Relaxed structures from a DFT study of interstitial O at the As core of the 90° Shockley partial in GaAs (F-43m)

They can include metastable forms and reference structures, such as a clean host or a free molecule. Learned potentials proposed many of the starting structures, and made any amorphous part.

The defect in the dipole's cell (As288Ga288O, charge -3, net moment 1 μB), relaxed in r2SCAN:
577
Lattice="19.6274 -19.6999 0.0151 21.968 19.6999 -0.0305 0 0 16.0337" pbc="T T T"
As 22.62 -13.541 0.008
Ga 17.994 -12.718 0.009
As 17.965 -10.255 0.007
As 24.878 -10.235 0.005
Ga 20.283 -9.439 0.008
As 20.318 -6.982 0.013
As 27.204 -6.985 0.011
Ga 22.635 -6.155 0.012
Ga 29.506 -6.176 0.03
Ga 8.593 -6.11 0.01
Ga 15.699 -6.141 0.001
As 8.503 -3.654 0.013
As 15.825 -3.684 -0.001
As 22.75 -3.702 0.017
As 29.549 -3.734 0.034
Ga 3.816 -2.867 0.006
Ga 18.186 -2.872 0.007
Ga 25.068 -2.862 0.015
As 18.522 -0.428 0.006
As 25.406 -0.424 0.002
Ga 1.119 0.409 0.015
Ga 20.845 0.413 -0.006
As 28.146 2.816 -0.009
As 35.432 2.84 0
As 21.143 2.862 0.006
As 14.359 3.001 -0.004
Ga 30.535 3.613 0.038
Ga 16.643 3.749 0.007
Ga 23.483 3.692 0.006
Ga 37.747 3.695 -0.012
As 30.585 6.111 -0.002
As 16.712 6.184 0.01
As 23.587 6.152 0.002
Ga 19.009 6.985 0.002
Ga 25.92 6.966 0.004
As 12.133 9.416 -0.008
As 19.028 9.429 0.001
As 25.949 9.431 -0.004
Ga 14.43 10.218 0.032
Ga 21.326 10.257 -0.009
Ga 28.272 10.265 -0.002
As 21.287 12.709 -0.017
As 28.246 12.729 -0.014
Ga 16.693 13.459 -0.014
Ga 23.588 13.538 -0.019
Ga 18.854 16.8 -0.016
As 3.463 -0.416 0.071
Ga 7.912 0.4 0.055
As 14.402 12.653 0.075
Ga 31.854 -2.981 0.215
Ga 13.884 0.62 0.276
As 32.43 -0.598 0.686
Ga 11.642 0.613 1.307
As 34.753 -0.681 1.581
Ga 12.176 -6.046 1.94
As 12.239 -3.564 1.851
As 10.967 2.934 1.899
Ga 8.702 7.015 1.949
As 16.981 -16.86 2.001
Ga 19.268 -16.006 2.012
As 19.163 -13.546 2.01
As 26.044 -13.507 1.99
Ga 14.472 -12.736 2.009
Ga 21.465 -12.723 2.01
As 14.467 -10.253 2.004
As 21.435 -10.266 2.01
As 28.305 -10.257 1.995
Ga 30.616 -9.498 2.008
Ga 9.812 -9.38 2.018
Ga 16.798 -9.432 2.014
Ga 23.736 -9.433 2.012
As 30.603 -7.077 2.017
As 16.836 -6.964 2.021
As 23.768 -6.983 2.014
As 9.826 -6.888 2.01
Ga 19.171 -6.156 2.018
Ga 26.075 -6.163 2.012
As 5.029 -3.669 2.021
As 19.292 -3.697 2.027
As 26.171 -3.714 2.011
Ga 35.111 -3.074 2.02
Ga 21.628 -2.866 2.017
Ga 28.468 -2.854 2.025
Ga 14.682 -2.809 1.983
As 21.911 -0.417 2.019
As 28.947 -0.447 1.964
Ga 17.498 0.407 2.041
Ga 24.251 0.415 1.978
As 4.236 2.869 1.996
As 17.717 2.864 2.011
As 24.631 2.862 2.007
Ga 20.024 3.689 2.014
Ga 27.02 3.659 2.013
Ga 34.102 3.655 1.989
Ga 6.487 3.753 1.96
Ga 13.211 3.822 1.974
As 20.133 6.145 2.008
As 27.085 6.137 2.008
As 34.095 6.138 1.964
As 13.27 6.24 2.007
Ga 15.576 6.985 2.015
Ga 22.444 6.977 2.007
Ga 29.432 6.951 2.018
As 15.584 9.418 2.028
As 22.477 9.437 2
As 29.459 9.441 2.001
Ga 17.877 10.236 2.007
Ga 24.791 10.266 1.999
As 17.841 12.676 2
As 24.765 12.727 1.991
Ga 20.125 13.519 1.989
Ga 27.08 13.57 1.995
As 20.026 15.961 1.975
Ga 22.297 16.808 1.969
As 21.99 19.26 1.972
Ga 32.883 -6.27 2.122
Ga 7.346 -2.789 2.06
As 15.207 -0.399 2.065
Ga 4.656 0.421 2.061
Ga 39.284 0.364 2.063
As 31.685 2.873 2.065
As 7.04 -0.335 2.2
As 32.827 -3.841 2.254
Ga 31.461 0.489 2.725
As 11.753 -0.36 3.635
Ga 34.835 0.559 3.7
Ga 11.189 -2.748 3.913
As 37.992 -0.447 3.925
Ga 27.678 0.357 3.856
O 32.975 0.745 3.901
As 35.382 2.926 3.947
Ga 9.855 3.806 3.928
As 9.845 6.236 3.946
As 20.434 -16.841 4.012
Ga 22.719 -16.006 4.018
As 15.665 -13.568 4.005
As 22.611 -13.554 4.014
Ga 17.981 -12.733 4.01
Ga 24.901 -12.729 4.01
As 17.964 -10.269 4.012
As 24.856 -10.286 4.013
As 10.976 -10.242 4.018
Ga 27.151 -9.486 4.005
Ga 13.302 -9.383 4
Ga 20.282 -9.448 4.013
As 27.142 -7.062 4.017
As 20.322 -6.99 4.016
As 13.32 -6.893 3.981
Ga 29.45 -6.343 4.021
Ga 22.636 -6.158 4.015
Ga 15.677 -6.109 4.024
Ga 8.671 -5.997 4.023
As 29.398 -3.945 4.011
As 36.306 -3.776 4.014
As 22.752 -3.704 4.015
As 15.771 -3.643 4.037
As 8.7 -3.49 4.029
Ga 3.788 -2.88 4.014
Ga 18.153 -2.853 4.031
Ga 25.07 -2.876 4.005
As 3.46 -0.425 4.014
As 25.344 -0.425 3.978
Ga 1.138 0.399 3.992
As 28.164 2.808 4.03
As 14.284 2.87 3.963
As 21.152 2.865 4.019
As 7.572 2.999 3.99
Ga 16.582 3.679 4.009
Ga 23.491 3.694 4.009
Ga 37.75 3.653 3.959
As 16.684 6.133 4.016
As 23.599 6.159 4.01
Ga 12.137 7.023 4.009
Ga 18.986 6.955 4.011
Ga 25.933 6.982 4.008
Ga 32.933 6.966 3.994
As 12.13 9.447 4.016
As 19.016 9.405 4.007
As 25.971 9.455 4.002
Ga 14.441 10.205 4.037
Ga 21.314 10.244 4.005
Ga 28.301 10.302 4.002
As 21.278 12.697 3.996
As 28.306 12.788 3.994
Ga 16.699 13.488 4.009
Ga 23.576 13.527 3.993
As 23.465 15.978 3.982
Ga 18.923 16.886 3.971
As 18.498 -0.409 4.097
Ga 14.051 0.396 4.053
Ga 20.842 0.414 4.055
Ga 30.58 3.648 4.102
As 30.586 6.132 4.052
As 14.428 12.63 4.073
Ga 31.602 -3.071 4.286
Ga 8.074 0.611 4.289
As 30.885 -0.749 4.899
Ga 10.31 0.604 5.329
Ga 39.258 0.351 5.843
As 28.655 -0.688 5.853
As 34.908 -0.511 5.883
Ga 32.649 0.494 5.896
As 10.94 2.927 5.909
As 16.951 -16.869 6
Ga 19.247 -16.02 6.01
As 19.15 -13.558 6.016
As 26.042 -13.504 6.028
Ga 14.503 -12.707 6.006
Ga 21.454 -12.737 6.019
As 21.42 -10.281 6.021
As 28.308 -10.259 6.009
As 14.483 -10.234 6
Ga 23.72 -9.457 6.017
Ga 30.611 -9.474 6.038
Ga 9.813 -9.385 6.025
Ga 16.812 -9.426 6.013
As 30.606 -7.05 6.046
As 16.852 -6.965 6.012
As 23.735 -7.014 6.024
As 9.824 -6.894 6.026
Ga 19.186 -6.155 6.02
Ga 26.039 -6.228 6.026
Ga 12.172 -6.05 6.007
As 26.071 -3.795 6.034
As 5.003 -3.7 6.011
As 19.314 -3.7 6.019
As 12.225 -3.563 6.007
Ga 28.369 -3.096 6.027
Ga 35.1 -2.96 5.972
Ga 21.654 -2.868 6.024
Ga 7.306 -2.81 6.012
As 21.988 -0.423 6.032
Ga 24.321 0.422 6.013
As 4.231 2.874 6.011
As 17.694 2.861 6.022
As 24.628 2.872 6.019
Ga 13.231 3.717 5.976
Ga 20.015 3.681 6.018
Ga 26.997 3.672 6.004
Ga 34.2 3.715 5.991
Ga 6.493 3.756 6.02
As 20.125 6.141 6.017
As 27.082 6.146 6.016
As 13.256 6.165 5.997
As 34.144 6.179 6.001
Ga 8.706 7.006 5.969
Ga 15.557 6.958 6.019
Ga 22.44 6.969 6.012
Ga 29.422 6.978 6.041
As 15.578 9.395 6.035
As 22.472 9.427 6.009
As 29.453 9.457 6.018
Ga 17.873 10.219 6.011
Ga 24.788 10.253 6.006
As 17.847 12.659 6.003
As 24.754 12.711 5.998
Ga 20.124 13.524 6
Ga 27.067 13.546 5.993
As 20.025 15.97 5.982
Ga 22.298 16.818 5.989
As 22.004 19.274 5.971
Ga 32.906 -6.28 6.089
Ga 14.635 -2.781 6.064
As 6.756 -0.4 6.094
Ga 4.475 0.411 6.054
Ga 17.311 0.417 6.09
As 31.88 2.852 6.105
As 32.879 -3.857 6.171
As 14.918 -0.33 6.208
As 10.202 -0.384 7.637
Ga 10.812 -2.772 7.913
As 38.265 -0.434 7.94
Ga 35.958 0.382 7.866
Ga 9.87 3.775 7.93
As 20.426 -16.832 8.019
Ga 22.713 -16.001 8.024
As 15.673 -13.544 8.014
As 22.62 -13.542 8.024
Ga 17.99 -12.721 8.021
Ga 24.902 -12.678 8.02
As 17.964 -10.257 8.024
As 10.974 -10.245 8.033
As 24.879 -10.235 8.022
Ga 13.31 -9.419 8.009
Ga 20.282 -9.44 8.026
Ga 27.185 -9.427 8.014
As 20.318 -6.981 8.031
As 27.21 -6.983 8.028
As 13.352 -6.943 7.989
Ga 22.637 -6.157 8.033
Ga 29.522 -6.179 8.048
Ga 8.593 -6.111 8.031
Ga 15.7 -6.141 8.02
As 36.24 -3.8 7.982
As 8.502 -3.655 8.033
As 15.829 -3.684 8.017
As 22.753 -3.699 8.04
As 29.591 -3.73 8.045
Ga 3.815 -2.867 8.03
Ga 18.19 -2.871 8.028
Ga 25.078 -2.873 8.046
As 18.533 -0.427 8.028
As 25.474 -0.43 7.985
Ga 1.12 0.408 8.032
Ga 20.862 0.411 8.019
Ga 27.869 0.381 7.993
As 28.183 2.831 7.997
As 35.425 2.822 7.976
As 7.628 2.88 8
As 21.147 2.862 8.024
As 14.358 3.002 8.014
Ga 23.485 3.691 8.024
Ga 37.738 3.687 7.976
Ga 16.641 3.751 8.025
As 30.596 6.096 8.033
As 9.84 6.208 7.968
As 16.711 6.186 8.028
As 23.588 6.151 8.021
Ga 12.137 6.987 8
Ga 19.007 6.988 8.021
Ga 25.922 6.962 8.022
Ga 32.928 6.962 8.008
As 12.132 9.416 8.014
As 19.026 9.432 8.021
As 25.95 9.428 8.015
Ga 14.435 10.201 8.04
Ga 21.325 10.259 8.014
Ga 28.273 10.262 8.024
As 21.286 12.71 8.007
As 28.246 12.727 8.007
Ga 16.695 13.466 8
Ga 23.586 13.539 8.004
As 23.485 15.992 7.994
Ga 18.857 16.802 7.978
As 3.463 -0.416 8.097
Ga 7.912 0.4 8.073
Ga 30.595 3.594 8.083
As 14.414 12.629 8.073
Ga 31.903 -2.909 8.21
Ga 13.882 0.621 8.295
As 32.506 -0.517 8.555
Ga 11.64 0.613 9.325
As 34.721 -0.622 9.721
As 12.239 -3.566 9.869
As 10.967 2.934 9.917
As 16.972 -16.826 10.011
Ga 19.273 -15.995 10.023
As 19.165 -13.539 10.024
As 26.045 -13.503 10.008
Ga 14.464 -12.754 10.02
Ga 21.469 -12.718 10.026
As 14.463 -10.267 10.02
As 21.439 -10.262 10.027
As 28.307 -10.252 10.015
Ga 30.615 -9.489 10.029
Ga 9.813 -9.387 10.041
Ga 16.796 -9.438 10.03
Ga 23.742 -9.429 10.03
As 30.606 -7.066 10.044
As 16.836 -6.968 10.039
As 23.776 -6.978 10.033
As 9.826 -6.893 10.029
Ga 19.173 -6.156 10.037
Ga 26.085 -6.161 10.032
Ga 12.176 -6.049 9.958
As 5.029 -3.668 10.041
As 19.3 -3.696 10.047
As 26.191 -3.71 10.04
Ga 35.115 -3.033 10
Ga 21.64 -2.864 10.042
Ga 14.681 -2.809 10
As 28.839 -0.464 10.036
As 21.964 -0.416 10.029
Ga 24.328 0.409 10.001
Ga 39.283 0.416 9.973
As 4.237 2.872 10.014
As 17.716 2.866 10.028
As 24.642 2.86 10.021
Ga 27.027 3.646 10.033
Ga 34.137 3.559 9.992
Ga 20.024 3.69 10.03
Ga 6.489 3.756 9.978
Ga 13.21 3.823 9.992
As 20.131 6.146 10.024
As 27.092 6.125 10.021
As 34.098 6.071 9.995
As 13.27 6.241 10.025
Ga 29.441 6.933 10.046
Ga 8.702 7.019 9.968
Ga 15.576 6.987 10.034
Ga 22.442 6.976 10.025
As 15.582 9.42 10.047
As 22.476 9.435 10.019
As 29.462 9.428 10.023
Ga 17.873 10.24 10.026
Ga 24.791 10.264 10.017
As 17.834 12.684 10.02
As 24.765 12.726 10.01
Ga 20.118 13.523 10.009
Ga 27.079 13.572 10.014
As 20.007 15.973 9.991
Ga 22.285 16.812 9.991
As 21.974 19.269 9.996
Ga 32.9 -6.296 10.109
Ga 28.509 -2.912 10.056
Ga 7.346 -2.787 10.079
As 15.207 -0.4 10.081
Ga 4.658 0.424 10.08
Ga 17.498 0.407 10.056
As 31.714 2.757 10.123
As 32.873 -3.884 10.198
As 7.041 -0.334 10.22
Ga 31.181 0.318 10.382
As 11.754 -0.36 11.651
Ga 35.687 0.392 11.839
Ga 11.189 -2.748 11.929
As 38.092 -0.428 11.922
Ga 9.856 3.808 11.945
As 20.436 -16.827 12.027
Ga 22.725 -15.996 12.035
As 15.669 -13.553 12.023
As 22.618 -13.543 12.031
Ga 17.99 -12.727 12.027
Ga 24.908 -12.715 12.027
As 10.977 -10.263 12.034
As 17.968 -10.264 12.029
As 24.87 -10.269 12.031
Ga 27.165 -9.458 12.024
Ga 13.299 -9.393 12.016
Ga 20.287 -9.443 12.031
As 20.329 -6.986 12.034
As 27.169 -7.026 12.039
As 13.32 -6.901 11.998
Ga 29.473 -6.27 12.046
Ga 22.645 -6.151 12.035
Ga 15.675 -6.112 12.04
Ga 8.671 -5.996 12.037
As 36.237 -3.767 12.038
As 22.771 -3.699 12.036
As 8.701 -3.489 12.044
Ga 3.784 -2.877 12.031
Ga 18.153 -2.853 12.045
Ga 25.096 -2.869 12.045
As 3.454 -0.421 12.03
As 25.388 -0.424 12.025
Ga 1.135 0.416 12.005
As 35.404 2.845 11.984
As 14.284 2.87 11.978
As 21.154 2.863 12.03
As 7.573 3.002 12.007
Ga 16.581 3.682 12.026
Ga 23.494 3.688 12.026
Ga 37.739 3.681 11.981
As 16.682 6.137 12.035
As 9.846 6.239 11.964
As 23.599 6.153 12.022
Ga 32.935 6.936 12.009
Ga 12.137 7.027 12.026
Ga 18.985 6.956 12.027
Ga 25.933 6.975 12.021
As 19.014 9.406 12.024
As 25.972 9.449 12.015
As 12.13 9.451 12.034
Ga 21.312 10.246 12.022
Ga 28.3 10.302 12.015
As 21.274 12.701 12.013
As 28.307 12.788 12.008
Ga 16.687 13.488 12.03
Ga 23.574 13.528 12.009
As 23.459 15.982 11.998
Ga 18.851 16.819 11.988
As 29.497 -3.861 12.062
As 15.771 -3.645 12.052
As 18.509 -0.41 12.104
Ga 14.051 0.396 12.067
Ga 20.859 0.411 12.057
Ga 27.735 0.353 12.06
As 28.158 2.811 12.059
Ga 30.58 3.581 12.126
As 30.596 6.084 12.073
Ga 14.44 10.21 12.058
As 14.418 12.635 12.092
Ga 31.754 -3.019 12.202
Ga 8.078 0.614 12.306
As 31.333 -0.661 12.61
Ga 10.312 0.606 13.345
As 34.841 -0.467 13.922
Ga 39.263 0.406 13.943
As 10.942 2.928 13.926
As 16.952 -16.833 14.024
Ga 19.261 -16.006 14.032
As 19.157 -13.546 14.035
As 26.044 -13.5 14.045
Ga 14.498 -12.716 14.029
Ga 21.464 -12.725 14.037
As 21.432 -10.268 14.038
As 28.311 -10.252 14.027
As 14.479 -10.241 14.018
Ga 9.811 -9.384 14.032
Ga 16.81 -9.43 14.031
Ga 23.734 -9.435 14.033
As 16.85 -6.969 14.028
As 23.762 -6.987 14.042
As 9.824 -6.893 14.037
Ga 19.184 -6.156 14.035
Ga 26.069 -6.172 14.043
Ga 12.171 -6.051 14.021
As 5.005 -3.699 14.023
As 19.312 -3.702 14.033
As 12.225 -3.564 14.021
Ga 21.652 -2.869 14.038
Ga 28.45 -2.903 14.038
Ga 35.086 -2.934 14.035
Ga 7.308 -2.808 14.026
As 28.913 -0.524 13.985
As 21.978 -0.424 14.045
Ga 24.31 0.416 14.039
As 4.233 2.878 14.027
As 17.694 2.861 14.036
As 24.623 2.868 14.036
Ga 13.233 3.718 13.992
Ga 20.016 3.679 14.031
Ga 26.989 3.676 14.039
Ga 34.217 3.666 14.036
Ga 6.495 3.76 14.036
As 20.126 6.139 14.031
As 27.078 6.148 14.032
As 34.145 6.143 14.012
As 13.258 6.166 14.013
Ga 8.708 7.012 13.985
Ga 15.556 6.964 14.04
Ga 22.441 6.966 14.026
Ga 29.418 6.976 14.042
As 22.473 9.425 14.022
As 29.453 9.456 14.024
Ga 17.872 10.219 14.028
Ga 24.788 10.25 14.018
As 17.842 12.661 14.019
As 24.756 12.71 14.01
Ga 20.118 13.528 14.015
Ga 27.067 13.547 14.006
As 20.006 15.984 14.001
Ga 22.288 16.82 14.002
As 21.993 19.281 13.975
Ga 30.612 -9.462 14.053
As 30.606 -7.037 14.065
Ga 32.903 -6.264 14.115
As 26.157 -3.733 14.056
Ga 14.634 -2.781 14.078
As 6.757 -0.399 14.107
Ga 4.478 0.414 14.067
Ga 17.313 0.416 14.097
As 31.893 2.796 14.142
As 15.574 9.405 14.06
As 32.869 -3.84 14.189
As 14.92 -0.331 14.22
Ga 32.575 0.394 14.394
As 10.203 -0.384 15.653
Ga 36.002 0.416 15.847
Ga 10.813 -2.772 15.928
Ga 9.871 3.775 15.945
As 20.428 -16.832 16.038
Ga 22.715 -16 16.041
As 15.677 -13.538 16.038
Ga 24.901 -12.677 16.037
As 10.971 -10.236 16.038
Ga 13.309 -9.416 16.025
Ga 27.182 -9.427 16.03
As 13.351 -6.941 16.004
As 36.236 -3.808 16.018
As 38.283 -0.432 16.002
Ga 27.804 0.341 16.011
As 7.629 2.881 16.015
As 9.841 6.208 15.983
Ga 12.139 6.987 16.014
Ga 32.919 6.974 16.003
As 23.486 15.991 16.001
